DFT results

At the r2SCAN level, O replacing N (next to 1 Hf, 1 Ti and 4 Zr) in ordered Hf0.2Zr0.6Ti0.2N (I4mm, no. 107) (20% O doping) shows a lattice constant a of 3.188 Å, a lattice constant c of 22.73 Å, a mean distance from the doped site to its 6 nearest neighbours of 2.287 Å and a change in volume per atom of 0.117 %.

At the r2SCAN level, Bi replacing Pb (site 1 of 4) in Pb7S5Se2 (C2/m, no. 12) (1/21 substitution) shows a lattice constant a of 7.412 Å, a lattice constant b of 4.253 Å, a lattice constant c of 24.49 Å, a mean distance from the doped site to its 6 nearest neighbours of 2.871 Å and a change in volume per atom of -0.021 %.

In experiments on InAgTe2 (chalcopyrite, I-42d), the density is 6.12 g/cm³ (X-ray). According to r2SCAN, InAgTe2 (R3m, no. 160) has a lattice constant a of 4.617 Å, a lattice constant c of 22.26 Å, a density of 5.794 g/cm³, a mean distance to the nearest neighbour of 2.775 Å and a mean distance from Ag to its 4 nearest neighbours of 2.775 Å.

According to r²SCAN+D3(BJ), a freestanding sheet of PdSe6I2 has a lattice constant a of 4.495 Å, a lattice constant b of 8.615 Å and a height between the outermost atoms of 4.271 Å.